First-principles data

r2SCAN+SOC predicts that a substitutional bismuth impurity at the antimony site (Bi_{Sb}) in Ga2 Sb1 Y1 (P4/mmm, No. 123) (1 in 8) has a ΔE_sub of 0.46 eV.

DFT-r2SCAN gives Pt substituting for Nb in Nb (Im-3m) (1 in 32) a ΔE_sub of -1.87 eV.

DFT-PBEsol predicts that a substitutional silicon impurity at the arsenic site (Si_{As}) in As1 Pd5 Sc1 (P4/mmm, No. 123) (1 in 4) has a ΔE_sub of -0.96 eV.

AM05 gives a substitutional gallium impurity at the aluminum site (Ga_{Al}) in NiAs-type aluminium arsenide (1 in 24) (remark: doubtful: it includes the strain energy of another functional's geometry) a ΔE_sub of 0.58 eV.

DFT-HSE06 predicts that a substitutional copper impurity at the iron site (Cu_{Fe}) in B20 iron monosilicide (1 in 16) (remark: doubtful: it includes the strain energy of another functional's geometry) has a ΔE_sub of 1.14 eV.

PET-OMAD-S (machine-learned potential) gives a substitutional magnesium impurity at the antimony site (Mg_{Sb}) in As2 Bi1 Sb1 (R3m, No. 160) (1 in 7) (remark: doubtful: it includes the strain energy of another functional's geometry) a ΔE_sub of -0.55 eV.

PBEsol+D3 predicts that a substitutional arsenic impurity at the tellurium site (As_{Te}) in Cd3 Hg1 Se2 Te2 (Cmm2, No. 35) (1 in 8) (remark: doubtful: it includes the strain energy of another functional's geometry) has a ΔE_sub of 1.13 eV.

PET-OMat-S (machine-learned potential) gives a substitutional platinum impurity at the cobalt site (Pt_{Co}) in B2 cobalt monoaluminide (Pm-3m, No. 221) (1 in 16) a ΔE_sub of -0.45 eV.

vdW-DF2 gives Sn substituting for In in InGeTe (R-3m) (1 in 8) a ΔE_sub of 0.55 eV.

DFT-r2SCAN predicts that a substitutional scandium impurity at the titanium site (Sc_{Ti}) in Al4 Cu2 Ti1 (R3m, No. 160) (1 in 4) has a ΔE_sub of 0.58 eV.

DFT-PBEsol gives a substitutional phosphorus impurity at the tellurium site (P_{Te}) (2-fold site) in Al5 Sb3 Te3 (Pm, No. 6) (1 in 9) a ΔE_sub of 1.26 eV.

AM05 predicts that a substitutional aluminum impurity at the zinc site (Al_{Zn}) (3-fold site) in Mg1 O6 W1 Zn2 (R3, No. 146) (1 in 8) (remark: doubtful: it includes the strain energy of another functional's geometry) has a ΔE_sub of -2.30 eV.

DFT-HSE06 gives Cl substituting for S (site 2 of 6) in Cd2HgS3 (Cm) (1 in 18) (remark: doubtful: it includes the strain energy of another functional's geometry) a ΔE_sub of 0.42 eV.

SevenNet-l3i5 (machine-learned potential) predicts that a substitutional indium impurity at the silver site (In_{Ag}) (11-fold site) in Ag3 Cu2 La2 (C2/m, No. 12) (1 in 12) has a ΔE_sub of -0.24 eV.

AM05 gives a substitutional calcium impurity at the yttrium site (Ca_{Y}) (site 1 of 3) in In1 N6 Sc2 Y3 (C2, No. 5) (1 in 9) (remark: doubtful: it includes the strain energy of another functional's geometry) a ΔE_sub of 2.50 eV.

DFT (LDA) predicts that a substitutional lead impurity at the magnesium site (Pb_{Mg}) in post-perovskite magnesium metagermanate (1 in 6) (remark: doubtful: it includes the strain energy of another functional's geometry) has a ΔE_sub of 5.32 eV.